Simulation summary

Task: estimate the PBE result for rhombohedral MnSnTi2O6 in R3.
Answer: largest spin moment on one atom 4.290 μB